Simulation summary

Crystal, Case, Theory, Remark, Total electron-impact ionization cross section at 70 eV [Å²], Total electron-impact ionization cross section at 100 eV [Å²], Total electron-impact ionization cross section at 200 eV [Å²], Total electron-impact ionization cross section at 500 eV [Å²], Total electron-impact ionization cross section at 1000 eV [Å²]
gaseous ICl, name: iodine monochloride, binary-encounter-Bethe (BEB) theory on Hartree-Fock orbitals with an ωB97M-V threshold, not checked against measurements, 8.34, 7.75, 5.75, 3.19, 1.89
gaseous Hf(iPr)Cl3, name: trichloro(isopropyl)hafnium, binary-encounter-Bethe (BEB) theory on Hartree-Fock orbitals with an ωB97M-V threshold, not checked against measurements; Hartree-Fock's electronic state may differ from DFT's, 20.4, 19.8, 15.6, 9.06, 5.47
gaseous GeFI3, name: fluorotriiodogermane, binary-encounter-Bethe (BEB) theory on Hartree-Fock orbitals with an ωB97M-V threshold, not checked against measurements, 17.8, 16.5, 12.3, 6.94, 4.13
gaseous SnMe(CF3), name: methyl(trifluoromethyl)tin, binary-encounter-Bethe (BEB) theory on Hartree-Fock orbitals with an ωB97M-V threshold, not checked against measurements, 10.6, 10.6, 8.92, 5.52, 3.43
gaseous AuMe(CO), name: carbonyl(methyl)gold, binary-encounter-Bethe (BEB) theory on Hartree-Fock orbitals with an ωB97M-V threshold, not checked against measurements; Hartree-Fock's electronic state may differ from DFT's, 11.0, 11.0, 9.09, 5.55, 3.42
gaseous TaH2Cl, name: chlorodihydridotantalum, binary-encounter-Bethe (BEB) theory on Hartree-Fock orbitals with an ωB97M-V threshold, not checked against measurements; Hartree-Fock's electronic state may differ from DFT's, 9.34, 8.82, 6.75, 3.86, 2.32
gaseous ZnCl(OEt), name: chloro(ethoxo)zinc, binary-encounter-Bethe (BEB) theory on Hartree-Fock orbitals with an ωB97M-V threshold, not checked against measurements, 12.1, 12.1, 10.1, 6.30, 3.96
gaseous Hf(OMe)4(OH2), name: aquatetramethoxohafnium, binary-encounter-Bethe (BEB) theory on Hartree-Fock orbitals with an ωB97M-V threshold, not checked against measurements; Hartree-Fock's electronic state may differ from DFT's, 23.1, 23.2, 19.4, 11.8, 7.28
gaseous RuH2F, name: fluorodihydridoruthenium, binary-encounter-Bethe (BEB) theory on Hartree-Fock orbitals with an ωB97M-V threshold, "not checked against measurements; Hartree-Fock's electronic state may differ from DFT's; a species has a lower, rearranged form", 6.99, 7.02, 5.94, 3.70, 2.30
gaseous WOCl, name: chlorooxotungsten, binary-encounter-Bethe (BEB) theory on Hartree-Fock orbitals with an ωB97M-V threshold, not checked against measurements; Hartree-Fock's electronic state may differ from DFT's, 8.73, 8.58, 6.94, 4.15, 2.54
gaseous SbH, name: antimony monohydride, binary-encounter-Bethe (BEB) theory on Hartree-Fock orbitals with an ωB97M-V threshold, not checked against measurements, 5.58, 4.94, 3.44, 1.83, 1.06
gaseous AsCl2(SMe), name: dichloro(methanethiolato)arsine, binary-encounter-Bethe (BEB) theory on Hartree-Fock orbitals with an ωB97M-V threshold, not checked against measurements, 15.9, 15.2, 11.6, 6.57, 3.92
gaseous IrBr(CO)2, name: bromodicarbonyliridium, binary-encounter-Bethe (BEB) theory on Hartree-Fock orbitals with an ωB97M-V threshold, not checked against measurements; Hartree-Fock's electronic state may differ from DFT's, 13.7, 13.6, 11.2, 6.76, 4.15
gaseous InH3(py), name: trihydrido(pyridine)indium, binary-encounter-Bethe (BEB) theory on Hartree-Fock orbitals with an ωB97M-V threshold, not checked against measurements, 16.7, 16.4, 13.2, 7.92, 4.86
gaseous Pd(CO)3, name: tricarbonylpalladium, binary-encounter-Bethe (BEB) theory on Hartree-Fock orbitals with an ωB97M-V threshold, not checked against measurements; Hartree-Fock's electronic state may differ from DFT's, 12.8, 13.1, 11.3, 7.15, 4.46
gaseous InCl2(NiPr2), name: dichloro(diisopropylamido)indium, binary-encounter-Bethe (BEB) theory on Hartree-Fock orbitals with an ωB97M-V threshold, not checked against measurements, 26.9, 26.3, 21.1, 12.5, 7.65